Relaxed structures from a DFT study of Na on Ga's site at the threading edge (a-type) dislocation in GaN (P63mc)

They can include metastable forms and reference structures, such as a clean host or a free molecule. Learned potentials proposed many of the starting structures, and made any amorphous part.

The defect in the dipole's cell (Ga339N340Na, net moment 2 μB), relaxed in r2SCAN:
680
Lattice="27.1075 0 -0.0001 1.6682 27.6389 -0.0003 0 0 10.3674" pbc="T T T"
Ga 22.831 0.216 0.003
Ga 26.233 0.371 0.002
Ga 2.531 0.554 0.001
Ga 5.924 0.704 0
Ga 9.281 0.695 -0.001
Ga 7.611 3.467 -0.001
Ga 19.636 11.177 -0.001
Ga 22.706 11.158 0
Ga 25.763 11.254 -0.001
Ga 21.175 13.919 0
Ga 24.217 13.971 0.001
Ga 22.697 16.648 0.001
Ga 19.681 16.731 0
Ga 25.659 16.901 -0.001
Ga 1.524 17.168 -0.001
Ga 4.561 17.339 -0.001
Ga 26.986 19.882 -0.001
Ga 2.948 20.056 0
Ga 6.065 20.152 -0.001
Ga 22.787 25.089 0.006
Ga 26.298 25.274 0.004
Ga 2.594 25.46 0.001
Ga 5.945 25.596 -0.001
Ga 21.214 19.195 0.161
N 18.035 8.439 1.947
N 21.161 8.383 1.947
N 24.295 8.416 1.947
N 27.406 8.54 1.945
N 14.944 8.578 1.944
N 3.333 8.757 1.936
N 11.927 8.791 1.934
N 6.155 9.162 1.887
N 9.112 9.183 1.884
N 19.642 11.195 1.94
N 22.703 11.173 1.94
N 16.609 11.33 1.94
N 25.754 11.271 1.94
N 1.65 11.48 1.937
N 13.617 11.535 1.936
N 4.582 11.789 1.922
N 10.685 11.817 1.92
N 7.632 11.924 1.915
N 21.179 13.947 1.932
N 24.204 13.995 1.933
N 18.173 14.076 1.935
N 27.193 14.205 1.936
N 15.192 14.29 1.937
N 3.052 14.475 1.934
N 12.219 14.517 1.932
N 6.093 14.631 1.93
N 9.175 14.644 1.93
N 22.688 16.699 1.921
N 19.712 16.799 1.928
N 25.651 16.91 1.932
N 16.754 17.041 1.938
N 1.51 17.188 1.939
N 13.764 17.249 1.936
N 4.551 17.353 1.938
N 7.635 17.415 1.938
N 10.719 17.379 1.937
N 21.259 19.563 1.942
N 24.078 19.57 1.911
N 18.38 19.777 1.937
N 27.001 19.894 1.94
N 15.381 19.975 1.934
N 2.953 20.064 1.942
N 12.31 20.109 1.942
N 6.065 20.155 1.944
N 9.195 20.17 1.943
N 24.981 22.497 1.948
N 28.249 22.702 1.95
N 19.458 0.146 1.966
N 22.819 0.166 1.974
N 16.061 0.298 1.965
N 26.229 0.333 1.965
N 2.528 0.52 1.964
N 12.666 0.495 1.964
N 5.922 0.683 1.968
N 9.279 0.676 1.968
N 17.826 2.916 1.962
N 21.139 2.872 1.962
N 24.464 2.926 1.963
N 0.733 3.071 1.962
N 14.468 3.063 1.962
N 4.15 3.265 1.967
N 11.064 3.267 1.967
N 7.609 3.458 1.98
N 19.523 5.624 1.956
N 22.775 5.62 1.956
N 16.261 5.707 1.958
N 26.051 5.696 1.958
N 2.272 5.853 1.961
N 12.95 5.872 1.961
N 5.692 6.124 1.972
N 9.538 6.146 1.972
N 20.512 22.449 2.028
N 17.308 22.606 1.95
N 4.383 22.837 1.952
N 14.066 22.784 1.952
N 7.615 22.902 1.952
N 10.84 22.884 1.952
N 22.81 25.002 1.996
N 19.317 25.166 1.967
N 26.3 25.233 1.969
N 2.594 25.43 1.961
N 15.912 25.373 1.958
N 12.563 25.548 1.959
N 5.942 25.575 1.96
N 9.253 25.619 1.96
Ga 18.879 21.583 2.525
Ga 19.474 2.002 2.589
Ga 22.806 2.02 2.593
Ga 16.114 2.138 2.59
Ga 26.182 2.169 2.593
Ga 12.726 2.335 2.593
Ga 2.479 2.355 2.595
Ga 5.908 2.538 2.598
Ga 9.308 2.533 2.597
Ga 21.146 4.716 2.59
Ga 17.873 4.761 2.589
Ga 24.428 4.767 2.591
Ga 0.644 4.903 2.592
Ga 14.565 4.9 2.59
Ga 4.038 5.097 2.597
Ga 11.184 5.103 2.595
Ga 7.609 5.319 2.634
Ga 16.44 7.546 2.591
Ga 19.58 7.464 2.592
Ga 22.738 7.459 2.592
Ga 25.894 7.532 2.593
Ga 1.905 7.672 2.594
Ga 13.343 7.693 2.592
Ga 4.929 7.882 2.593
Ga 10.337 7.902 2.591
Ga 21.166 10.216 2.592
Ga 24.257 10.249 2.593
Ga 18.085 10.275 2.592
Ga 15.045 10.419 2.59
Ga 27.321 10.375 2.592
Ga 3.222 10.592 2.588
Ga 12.051 10.63 2.586
Ga 6.139 10.951 2.586
Ga 9.136 10.968 2.585
Ga 19.641 13.02 2.59
Ga 22.704 12.995 2.591
Ga 25.756 13.097 2.591
Ga 16.62 13.166 2.588
Ga 1.649 13.315 2.588
Ga 13.635 13.377 2.586
Ga 4.613 13.598 2.589
Ga 10.666 13.626 2.587
Ga 7.638 13.72 2.588
Ga 21.172 15.756 2.586
Ga 24.223 15.805 2.589
Ga 18.164 15.904 2.585
Ga 27.215 16.033 2.589
Ga 15.196 16.133 2.586
Ga 3.077 16.3 2.59
Ga 12.208 16.344 2.587
Ga 6.109 16.447 2.59
Ga 9.17 16.46 2.589
Ga 22.654 18.498 2.584
Ga 19.754 18.637 2.58
Ga 25.637 18.718 2.591
Ga 16.821 18.888 2.582
Ga 1.478 19.021 2.591
Ga 13.811 19.085 2.585
Ga 4.535 19.18 2.59
Ga 7.636 19.241 2.589
Ga 10.739 19.208 2.588
Ga 26.724 21.709 2.589
Ga 15.638 21.799 2.566
Ga 2.806 21.889 2.587
Ga 12.427 21.939 2.583
Ga 6.018 21.985 2.587
Ga 9.224 22.002 2.587
Ga 20.985 24.196 2.595
Ga 24.627 24.312 2.596
Ga 17.553 24.425 2.566
Ga 28.058 24.524 2.59
Ga 14.195 24.614 2.582
Ga 4.304 24.668 2.589
Ga 7.608 24.737 2.589
Ga 10.892 24.72 2.587
Ga 22.802 26.89 2.592
Ga 19.391 27.009 2.574
Ga 26.23 27.071 2.593
Ga 15.988 27.207 2.586
Ga 2.535 27.261 2.593
Ga 5.924 27.415 2.592
Ga 12.607 27.39 2.589
Ga 9.267 27.464 2.591
Ga 7.64 8.44 2.714
Ga 23.784 21.243 2.713
N 21.148 4.731 4.549
N 17.876 4.776 4.549
N 24.427 4.785 4.549
N 0.639 4.927 4.55
N 14.572 4.92 4.549
N 16.45 7.542 4.537
N 19.583 7.465 4.539
N 22.737 7.461 4.54
N 25.886 7.532 4.537
N 1.887 7.665 4.532
N 13.365 7.681 4.531
N 4.896 7.858 4.521
N 10.374 7.875 4.519
N 7.643 8.148 4.508
N 21.166 10.208 4.534
N 24.261 10.24 4.534
N 18.082 10.263 4.533
N 15.04 10.4 4.531
N 27.328 10.361 4.532
N 3.232 10.574 4.527
N 12.044 10.609 4.525
N 6.155 10.908 4.503
N 9.123 10.926 4.501
N 19.635 13.004 4.528
N 22.709 12.982 4.528
N 16.607 13.144 4.528
N 25.771 13.08 4.529
N 1.667 13.296 4.528
N 13.62 13.354 4.528
N 4.63 13.574 4.52
N 10.652 13.602 4.519
N 7.64 13.698 4.515
N 21.173 15.732 4.519
N 24.241 15.785 4.521
N 18.149 15.877 4.522
N 27.226 16.018 4.527
N 15.185 16.11 4.528
N 3.09 16.28 4.529
N 12.196 16.323 4.527
N 6.115 16.432 4.527
N 9.165 16.444 4.526
N 22.693 18.444 4.499
N 19.736 18.576 4.505
N 25.616 18.72 4.522
N 16.826 18.866 4.525
N 1.473 19.005 4.534
N 13.81 19.067 4.532
N 4.534 19.17 4.535
N 7.635 19.233 4.534
N 10.737 19.197 4.534
N 23.528 21.337 4.547
N 18.876 21.563 4.536
N 26.678 21.711 4.548
N 15.641 21.793 4.535
N 2.795 21.891 4.545
N 12.429 21.938 4.542
N 6.014 21.989 4.544
N 9.224 22.004 4.543
N 17.551 24.453 4.546
N 14.195 24.631 4.549
N 10.891 24.733 4.549
N 19.39 27.055 4.55
N 19.474 2.026 4.556
N 22.809 2.044 4.557
N 16.114 2.169 4.554
N 26.183 2.201 4.554
N 2.48 2.388 4.557
N 12.724 2.366 4.557
N 5.909 2.561 4.567
N 9.306 2.555 4.566
N 4.033 5.124 4.559
N 11.189 5.128 4.558
N 7.609 5.329 4.592
N 21.004 24.247 4.587
N 24.632 24.329 4.565
N 28.054 24.542 4.555
N 4.302 24.686 4.552
N 7.607 24.752 4.55
N 22.803 26.913 4.568
N 26.232 27.103 4.558
N 15.986 27.24 4.553
N 2.535 27.292 4.555
N 5.925 27.441 4.557
N 12.604 27.414 4.556
N 9.266 27.485 4.557
Ga 19.456 0.175 5.187
Ga 22.818 0.195 5.184
Ga 16.056 0.333 5.182
Ga 26.23 0.369 5.185
Ga 12.665 0.525 5.183
Ga 2.53 0.553 5.185
Ga 5.923 0.704 5.184
Ga 9.281 0.695 5.183
Ga 17.825 2.938 5.181
Ga 21.139 2.891 5.182
Ga 24.464 2.95 5.182
Ga 0.732 3.102 5.182
Ga 14.468 3.091 5.18
Ga 4.15 3.299 5.182
Ga 11.065 3.298 5.18
Ga 7.611 3.467 5.183
Ga 19.525 5.632 5.179
Ga 22.774 5.629 5.18
Ga 16.266 5.715 5.177
Ga 26.047 5.707 5.178
Ga 2.266 5.866 5.174
Ga 12.957 5.881 5.171
Ga 5.695 6.149 5.169
Ga 9.537 6.174 5.168
Ga 18.036 8.43 5.181
Ga 21.161 8.377 5.182
Ga 24.294 8.409 5.182
Ga 27.403 8.528 5.182
Ga 14.949 8.562 5.18
Ga 3.327 8.737 5.181
Ga 11.938 8.769 5.178
Ga 6.189 9.105 5.159
Ga 9.085 9.127 5.157
Ga 19.637 11.18 5.183
Ga 22.705 11.159 5.184
Ga 16.6 11.311 5.181
Ga 25.763 11.254 5.183
Ga 1.662 11.459 5.18
Ga 13.608 11.513 5.178
Ga 4.605 11.76 5.175
Ga 10.668 11.789 5.173
Ga 7.635 11.899 5.172
Ga 21.175 13.925 5.183
Ga 24.216 13.973 5.185
Ga 18.158 14.052 5.181
Ga 27.211 14.185 5.181
Ga 15.177 14.269 5.178
Ga 3.073 14.452 5.18
Ga 12.203 14.495 5.178
Ga 6.104 14.614 5.178
Ga 9.17 14.627 5.178
Ga 22.696 16.655 5.187
Ga 19.696 16.752 5.184
Ga 25.662 16.9 5.181
Ga 16.743 17.026 5.178
Ga 1.526 17.168 5.183
Ga 13.754 17.23 5.181
Ga 4.562 17.339 5.182
Ga 7.638 17.405 5.181
Ga 10.715 17.366 5.181
Ga 24.045 19.603 5.173
Ga 18.398 19.758 5.187
Ga 26.991 19.881 5.183
Ga 15.392 19.96 5.184
Ga 2.951 20.056 5.184
Ga 12.316 20.1 5.182
Ga 6.067 20.152 5.183
Ga 9.198 20.167 5.182
Ga 20.386 22.55 5.219
Ga 24.928 22.496 5.172
Ga 17.297 22.622 5.178
Ga 28.234 22.71 5.177
Ga 4.38 22.848 5.182
Ga 14.075 22.79 5.178
Ga 7.617 22.911 5.182
Ga 10.846 22.891 5.18
Ga 22.825 25.042 5.201
Ga 19.282 25.235 5.186
Ga 26.3 25.269 5.188
Ga 15.909 25.401 5.181
Ga 2.594 25.46 5.184
Ga 5.945 25.596 5.183
Ga 9.256 25.636 5.182
Ga 12.565 25.566 5.181
Ga 21.252 19.279 5.315
N 16.064 0.29 7.147
N 26.23 0.334 7.148
N 2.529 0.52 7.147
N 12.666 0.496 7.147
N 17.826 2.914 7.145
N 21.138 2.87 7.146
N 24.464 2.926 7.145
N 0.733 3.072 7.146
N 14.469 3.061 7.145
N 19.523 5.623 7.14
N 22.774 5.619 7.14
N 16.262 5.707 7.141
N 26.051 5.696 7.141
N 2.272 5.854 7.145
N 12.95 5.871 7.144
N 18.036 8.44 7.13
N 21.161 8.383 7.131
N 24.295 8.416 7.131
N 27.406 8.541 7.129
N 14.945 8.578 7.128
N 3.333 8.757 7.12
N 11.927 8.791 7.117
N 6.155 9.162 7.071
N 9.112 9.182 7.068
N 19.643 11.197 7.123
N 22.703 11.175 7.124
N 16.61 11.331 7.123
N 25.752 11.273 7.124
N 1.65 11.48 7.121
N 13.617 11.534 7.119
N 4.582 11.789 7.105
N 10.685 11.817 7.103
N 7.632 11.924 7.099
N 21.179 13.953 7.116
N 24.201 14.002 7.117
N 18.175 14.08 7.118
N 27.192 14.205 7.12
N 15.193 14.289 7.119
N 3.051 14.475 7.117
N 12.219 14.517 7.116
N 6.093 14.631 7.114
N 9.175 14.643 7.113
N 22.68 16.719 7.108
N 19.716 16.812 7.11
N 25.651 16.909 7.114
N 16.753 17.04 7.116
N 1.51 17.188 7.123
N 13.763 17.248 7.12
N 4.551 17.353 7.122
N 7.635 17.415 7.121
N 10.719 17.379 7.121
N 21.249 19.613 7.117
N 24.083 19.567 7.092
N 18.369 19.771 7.102
N 27.002 19.894 7.125
N 15.378 19.976 7.122
N 2.954 20.064 7.126
N 12.309 20.109 7.125
N 6.066 20.155 7.127
N 9.195 20.17 7.127
N 20.399 22.516 7.129
N 25.003 22.504 7.127
N 17.28 22.613 7.121
N 28.257 22.704 7.132
N 4.385 22.837 7.135
N 14.059 22.784 7.13
N 7.615 22.902 7.135
N 10.838 22.884 7.134
N 19.299 25.156 7.14
N 2.597 25.431 7.144
N 15.905 25.375 7.142
N 12.561 25.548 7.142
N 5.943 25.575 7.144
N 9.253 25.62 7.144
N 19.456 0.137 7.156
N 22.82 0.166 7.151
N 5.922 0.683 7.152
N 9.279 0.676 7.152
N 4.15 3.265 7.15
N 11.064 3.267 7.15
N 7.61 3.458 7.164
N 5.692 6.124 7.156
N 9.539 6.146 7.155
N 22.836 25 7.159
N 26.307 25.235 7.152
Ga 19.474 2.001 7.777
Ga 22.808 2.022 7.777
Ga 16.115 2.135 7.778
Ga 26.183 2.17 7.777
Ga 12.725 2.335 7.778
Ga 2.48 2.356 7.779
Ga 5.908 2.538 7.781
Ga 9.308 2.533 7.781
Ga 21.146 4.716 7.775
Ga 17.873 4.76 7.774
Ga 24.428 4.768 7.775
Ga 0.645 4.904 7.776
Ga 14.566 4.899 7.774
Ga 4.038 5.097 7.781
Ga 11.184 5.103 7.779
Ga 7.609 5.319 7.817
Ga 16.44 7.546 7.775
Ga 19.58 7.464 7.776
Ga 22.738 7.459 7.776
Ga 25.893 7.532 7.776
Ga 1.905 7.673 7.777
Ga 13.344 7.693 7.775
Ga 4.929 7.882 7.777
Ga 10.337 7.902 7.775
Ga 21.166 10.217 7.776
Ga 24.256 10.25 7.776
Ga 18.086 10.276 7.775
Ga 15.045 10.42 7.773
Ga 27.32 10.377 7.776
Ga 3.222 10.592 7.772
Ga 12.051 10.629 7.769
Ga 6.139 10.951 7.77
Ga 9.136 10.968 7.768
Ga 19.642 13.022 7.773
Ga 22.703 12.997 7.774
Ga 25.753 13.1 7.774
Ga 16.621 13.168 7.771
Ga 1.649 13.315 7.772
Ga 13.635 13.376 7.769
Ga 4.613 13.598 7.773
Ga 10.666 13.626 7.771
Ga 7.638 13.72 7.771
Ga 21.171 15.761 7.771
Ga 24.218 15.814 7.772
Ga 18.165 15.91 7.767
Ga 27.214 16.031 7.773
Ga 15.195 16.131 7.77
Ga 3.077 16.299 7.774
Ga 12.207 16.343 7.772
Ga 6.109 16.447 7.774
Ga 9.17 16.46 7.773
Ga 22.645 18.522 7.767
Ga 19.753 18.648 7.761
Ga 25.64 18.713 7.779
Ga 16.812 18.879 7.776
Ga 1.48 19.02 7.775
Ga 13.807 19.083 7.772
Ga 4.535 19.179 7.774
Ga 7.635 19.241 7.773
Ga 10.738 19.207 7.772
Ga 18.775 21.547 7.824
Ga 26.739 21.71 7.776
Ga 15.617 21.799 7.776
Ga 2.811 21.889 7.771
Ga 12.422 21.939 7.769
Ga 6.018 21.985 7.771
Ga 9.223 22.002 7.771
Ga 21.025 24.28 7.842
Ga 24.645 24.313 7.792
Ga 17.534 24.423 7.781
Ga 28.063 24.525 7.775
Ga 14.189 24.614 7.771
Ga 4.305 24.668 7.773
Ga 7.608 24.737 7.772
Ga 10.89 24.72 7.771
Ga 22.813 26.897 7.789
Ga 19.389 27.01 7.796
Ga 26.233 27.074 7.778
Ga 15.985 27.207 7.776
Ga 2.536 27.262 7.776
Ga 5.924 27.416 7.775
Ga 12.606 27.39 7.774
Ga 9.267 27.464 7.775
Ga 7.64 8.44 7.898
Ga 23.836 21.238 7.897
N 19.473 2.032 9.74
N 22.82 2.063 9.74
N 16.111 2.169 9.738
N 26.187 2.204 9.738
N 2.481 2.389 9.741
N 12.724 2.364 9.741
N 21.148 4.734 9.733
N 17.875 4.777 9.733
N 24.431 4.792 9.732
N 0.64 4.928 9.733
N 14.571 4.92 9.733
N 4.034 5.125 9.742
N 11.188 5.127 9.742
N 16.449 7.541 9.72
N 19.583 7.465 9.723
N 22.738 7.462 9.723
N 25.888 7.534 9.721
N 1.888 7.666 9.715
N 13.364 7.68 9.714
N 4.896 7.859 9.705
N 10.374 7.874 9.703
N 7.642 8.148 9.691
N 21.167 10.207 9.718
N 24.262 10.24 9.717
N 18.081 10.261 9.717
N 15.038 10.398 9.714
N 27.329 10.361 9.715
N 3.232 10.575 9.71
N 12.043 10.608 9.709
N 6.155 10.908 9.687
N 9.122 10.926 9.685
N 19.634 12.999 9.711
N 22.71 12.98 9.712
N 16.603 13.138 9.711
N 25.771 13.08 9.712
N 1.666 13.296 9.712
N 13.616 13.349 9.711
N 4.63 13.574 9.704
N 10.65 13.601 9.703
N 7.639 13.698 9.699
N 21.17 15.725 9.703
N 24.242 15.783 9.702
N 18.137 15.861 9.702
N 27.224 16.019 9.712
N 15.174 16.097 9.711
N 3.089 16.281 9.712
N 12.192 16.321 9.711
N 6.114 16.432 9.71
N 9.164 16.444 9.71
N 22.682 18.443 9.678
N 19.707 18.543 9.68
N 25.607 18.722 9.709
N 16.796 18.827 9.712
N 1.47 19.006 9.718
N 13.799 19.064 9.716
N 4.532 19.17 9.719
N 7.632 19.233 9.718
N 10.733 19.196 9.718
N 23.544 21.342 9.719
N 18.754 21.477 9.707
N 26.681 21.714 9.734
N 15.615 21.8 9.731
N 2.795 21.892 9.729
N 12.419 21.94 9.726
N 6.013 21.989 9.727
N 9.22 22.004 9.727
N 17.568 24.448 9.74
N 21.077 24.461 9.712
N 28.056 24.544 9.739
N 14.195 24.634 9.734
N 4.302 24.687 9.735
N 10.891 24.735 9.734
N 7.607 24.753 9.734
N 26.24 27.111 9.742
N 15.985 27.237 9.739
N 2.538 27.294 9.739
N 5.925 27.441 9.74
N 12.603 27.415 9.74
N 9.266 27.485 9.74
N 5.909 2.561 9.75
N 9.305 2.555 9.75
N 7.61 5.329 9.775
N 24.636 24.342 9.756
N 22.843 26.974 9.754
N 19.377 27.055 9.75
Na 21.107 22.162 10.168
Ga 6.189 9.106 10.343
Ga 9.084 9.126 10.34
Ga 19.455 0.171 10.358
Ga 16.062 0.323 10.366
Ga 12.668 0.521 10.366
Ga 17.823 2.937 10.363
Ga 21.14 2.892 10.364
Ga 24.469 2.958 10.366
Ga 0.734 3.104 10.366
Ga 14.468 3.089 10.364
Ga 4.151 3.299 10.366
Ga 11.065 3.297 10.364
Ga 19.524 5.631 10.363
Ga 22.775 5.63 10.363
Ga 16.265 5.715 10.36
Ga 26.049 5.711 10.362
Ga 2.267 5.867 10.357
Ga 12.957 5.88 10.355
Ga 5.695 6.15 10.353
Ga 9.536 6.173 10.351
Ga 18.036 8.429 10.365
Ga 21.161 8.377 10.365
Ga 24.294 8.41 10.366
Ga 27.404 8.529 10.366
Ga 14.949 8.561 10.364
Ga 3.327 8.737 10.364
Ga 11.937 8.768 10.362
Ga 16.598 11.306 10.364
Ga 1.662 11.46 10.364
Ga 13.606 11.51 10.361
Ga 4.605 11.76 10.359
Ga 10.667 11.788 10.357
Ga 7.634 11.899 10.356
Ga 18.153 14.042 10.365
Ga 27.21 14.186 10.365
Ga 15.173 14.262 10.362
Ga 3.073 14.452 10.364
Ga 12.202 14.494 10.362
Ga 6.104 14.614 10.362
Ga 9.169 14.627 10.361
Ga 16.731 17.01 10.365
Ga 13.752 17.229 10.363
Ga 7.636 17.405 10.365
Ga 10.713 17.366 10.364
Ga 24.03 19.606 10.361
Ga 18.366 19.756 10.36
Ga 15.388 19.963 10.358
Ga 12.312 20.102 10.365
Ga 9.196 20.167 10.366
Ga 24.929 22.507 10.358
Ga 17.358 22.589 10.351
Ga 28.234 22.712 10.363
Ga 4.38 22.848 10.366
Ga 14.072 22.79 10.363
Ga 7.616 22.911 10.366
Ga 10.842 22.892 10.364
Ga 19.379 25.163 10.358
Ga 15.93 25.388 10.362
Ga 9.256 25.637 10.366
Ga 12.568 25.566 10.364
